1. rutile TiO2 [P42/mnm], W on Ti's site, charge 0, spin 1, about Cs symmetry, nucleus: Ti with 6 O at 1.99 to 2.06 Å, with the most spin: HSE06 (remark: hardly checked against measurements for such a metal; much of the isotropic part may be the PAW potential's error; the orbital term is left out, and may be large) isotropic ⁴⁷Ti hyperfine coupling a 16.0 MHz
2. near-interface Si vacancy, SiO2 on relaxed (001) Si0.75Ge0.25, at a depth of 7.9 Å in the Si0.75Ge0.25 from interface 1, with 1 Ge + 3 Si as nearest neighbors: HSE06 (remark: one site in one model; the defect moves or rebonds away from this site; this method missed its lab check) transition level above valence band of amorphous SiO2 (-1/-2) 4.88 eV, transition level below conduction band of amorphous SiO2 (-1/-2) 2.59 eV
3. Si0.5Ge0.5(100) with OH and H coadsorbed at the Si and Ge sites, respectively, of every dimer, on alternate sides of the row, Cl atom (bonded to Al; one of 3 alike) of intact adsorbed AlCl3, adsorbate coverage of 0.82 per nm²: HSE06 ΔSCF on r²SCAN+rVV10 geometries (remark: its lab check passed, but had no case like this; one random arrangement of the alloy) core-level Cl 2p3/2 binding energy (from the vacuum level of the adsorbate-free surface, calibrated to one measured line) 203.82 eV
4. Sn impurity at the coincidence interface of (111)-oriented Cu and (110)-oriented Mo, one impurity atom per 1.11 nm², near-coincidence match of 10:8 surface cells, in-plane rotation 5.3°, misfit accommodated by straining the molybdenum 0.3% and -1.7%: PBEsol (remark: the same calculation in r2SCAN missed its lab check; an idealized interface, with no sites tried inside the Mo; the conductor would break within itself first) Rice-Wang change in the work of separation per solute atom (negative if embrittling) (solute on the Cu fracture surface) -1.08 eV